Calculated properties

1. ZnAl2ZrN4 (Pm): MACE-MPA-0+D3(BJ) (machine-learned potential) incompressibility 170 GPa